Computed values

We ran r²SCAN on an O atom (bonded to 2 In and 2 Zn; 3.04 Å from the defect) at an O vacancy (charge +2; the missing O was bonded to 2 In and 1 Zn; nearest metals Zn at 2.1 Å, In at 2.5 Å, In at 2.5 Å, Zn at 2.6 Å and In at 3.4 Å) in amorphous indium zinc oxide with an atomic In:Zn ratio of 5:1 (remark: such values missed their lab check; a learned potential made the glass) and found that its ¹⁷O quadrupolar coupling constant C_Q is -3.15 MHz and its electric field gradient asymmetry parameter is 0.72. When an O atom (bonded to 1 In and 2 Ga at 1.85 to 2.23 Å) in In-Ga-Zn oxide (amorphous, 1:2:1 metal atomic ratio) (sample 6, generated by quenching, no defect introduced) is calculated with r²SCAN (remark: such values missed their lab check; a learned potential made the glass), the ¹⁷O quadrupolar coupling constant C_Q is -3.80 MHz and the electric field gradient asymmetry parameter is 0.77. We ran LAK on r2SCAN geometries on an O atom (bonded to 2 In and 2 Zn; 3.77 Å from the defect) at interstitial H (charge +1; as a hydroxyl; nearest metals Ga at 2.4 Å, In at 2.5 Å, Zn at 2.6 Å, Zn at 2.7 Å and In at 3.2 Å) in In-Ga-Zn oxide (amorphous, 2:1:3 metal atomic ratio) (remark: such values missed their lab check; a learned potential made the glass; includes a lasting rearrangement of the glass) and found that its ¹⁷O quadrupolar coupling constant C_Q is -3.21 MHz. We ran HSE06 on r2SCAN geometries on an O atom (bonded to 4 In at 2.10 to 2.32 Å) in In-Ga-Zn oxide (amorphous, 3:2:1 metal atomic ratio) (sample 6, generated by quenching, no defect introduced) (remark: such values missed their lab check; a learned potential made the glass) and found that its ¹⁷O quadrupolar coupling constant C_Q is 1.47 MHz. We ran LAK on r2SCAN geometries on an O atom (bonded to 4 In; 3.04 Å from the defect) at an O vacancy (charge +2; the missing O was bonded to 3 In; nearest metals In at 2.0 Å, In at 2.0 Å, In at 2.2 Å, In at 3.4 Å and In at 3.4 Å) in amorphous indium zinc oxide with an atomic In:Zn ratio of 2:1 (remark: such values missed their lab check; a learned potential made the glass) and found that its ¹⁷O quadrupolar coupling constant C_Q is -2.39 MHz. We ran r²SCAN on an O atom (bonded to 2 Ga and 1 Zn at 1.84 to 1.97 Å) in amorphous gallium zinc oxide with an atomic Ga:Zn ratio of 2:1 (sample 8, generated by quenching, no defect introduced) (remark: such values missed their lab check; a learned potential made the glass) and found that its ¹⁷O quadrupolar coupling constant C_Q is 5.17 MHz and its electric field gradient asymmetry parameter is 0.29. We ran HSE06 on r2SCAN geometries on an O atom (bonded to 2 Ga and 1 Zn; 3.56 Å from the defect) at an O vacancy (charge 0; the missing O was bonded to 2 In, 1 Ga and 1 Zn; nearest metals In at 1.7 Å, In at 1.9 Å, Zn at 2.6 Å, Ga at 3.2 Å and Ga at 3.3 Å) in amorphous In-Ga-Zn oxide (In:Ga:Zn = 5:1:3) (remark: such values missed their lab check; a learned potential made the glass) and found that its ¹⁷O quadrupolar coupling constant C_Q is -4.64 MHz. We ran r²SCAN on an O atom (bonded to 2 Ga and 1 Zn at 1.84 to 2.01 Å) in In-Ga-Zn oxide (amorphous, 2:3:1 metal atomic ratio) (sample 3, generated by quenching, no defect introduced) (remark: such values missed their lab check; a learned potential made the glass) and found that its ¹⁷O quadrupolar coupling constant C_Q is 4.70 MHz and its electric field gradient asymmetry parameter is 0.54. When an O atom (bonded to 1 In and 2 Ga; 2.68 Å from the defect) at an O vacancy (charge 0; the missing O was bonded to 1 In and 2 Ga; nearest metals Ga at 1.8 Å, In at 1.8 Å, Ga at 2.6 Å, Ga at 3.3 Å and Ga at 3.3 Å) in In-Ga-Zn oxide (amorphous, 1:4:1 metal atomic ratio) is calculated with HSE06 on r2SCAN geometries (remark: such values missed their lab check; a learned potential made the glass), the ¹⁷O quadrupolar coupling constant C_Q is -4.60 MHz. When an O atom (bonded to 1 In, 1 Ga and 2 Zn; to 1 In and 3 Zn without the defect; 3.43 Å from the defect) at an O vacancy (charge 0; the missing O was bonded to 4 Zn; nearest metals Zn at 1.6 Å, Zn at 1.6 Å, Zn at 1.7 Å, Zn at 2.1 Å and Ga at 3.5 Å) in amorphous In-Ga-Zn oxide (In:Ga:Zn = 5:1:6) is calculated with HSE06 on r2SCAN geometries (remark: such values missed their lab check; a learned potential made the glass), the ¹⁷O quadrupolar coupling constant C_Q is 2.64 MHz. We ran r²SCAN on an O atom (bonded to 3 In and 1 Zn at 1.99 to 2.20 Å) in amorphous indium zinc oxide with an atomic In:Zn ratio of 1:1 (sample 5, generated by quenching, no defect introduced) (remark: such values missed their lab check; a learned potential made the glass; the sign means little, as η is near 1) and found that its ¹⁷O quadrupolar coupling constant C_Q is 1.46 MHz and its electric field gradient asymmetry parameter is 0.94. When an O atom (bonded to 1 Ga and 2 Zn; to 1 Ga and 3 Zn without the defect; 3.14 Å from the defect) at an O vacancy (charge 0; the missing O was bonded to 1 Ga and 3 Zn; nearest metals Zn at 1.4 Å, Zn at 1.8 Å, Zn at 2.1 Å, Ga at 2.2 Å and Ga at 3.5 Å) in amorphous gallium zinc oxide with an atomic Ga:Zn ratio of 1:1 is calculated with r²SCAN (remark: such values missed their lab check; a learned potential made the glass), the ¹⁷O quadrupolar coupling constant C_Q is 3.93 MHz and the electric field gradient asymmetry parameter is 0.75. We ran LAK on r2SCAN geometries on an O atom (bonded to 1 Ga and 2 Zn; 3.73 Å from the defect) at interstitial H (charge +1; as a hydroxyl; nearest metals Zn at 2.4 Å, Ga at 2.4 Å, Zn at 2.6 Å, In at 2.7 Å and Ga at 3.3 Å) in amorphous In-Ga-Zn oxide (In:Ga:Zn = 1:1:4) (remark: such values missed their lab check; a learned potential made the glass; includes a lasting rearrangement of the glass) and found that its ¹⁷O quadrupolar coupling constant C_Q is 4.07 MHz. We ran HSE06 on r2SCAN geometries on an O atom (bonded to 2 In and 1 Ga at 1.77 to 2.11 Å) in amorphous indium gallium oxide with an atomic In:Ga ratio of 2:1 (sample 4, generated by quenching, no defect introduced) (remark: such values missed their lab check; a learned potential made the glass; the sign means little, as η is near 1) and found that its ¹⁷O quadrupolar coupling constant C_Q is 5.26 MHz. When an O atom (bonded to 1 In and 2 Ga at 1.85 to 2.05 Å) in amorphous In-Ga oxide (In:Ga = 1:2) (defect-free, quenched sample 4) is calculated with r²SCAN (remark: such values missed their lab check; a learned potential made the glass), the ¹⁷O quadrupolar coupling constant C_Q is 5.22 MHz and the electric field gradient asymmetry parameter is 0.32. When an O atom (bonded to 3 Ga at 1.80 to 2.01 Å) in amorphous In-Ga oxide (In:Ga = 1:5) (defect-free, quenched sample 5) is calculated with r²SCAN (remark: such values missed their lab check; a learned potential made the glass), the ¹⁷O quadrupolar coupling constant C_Q is 5.46 MHz and the electric field gradient asymmetry parameter is 0.51.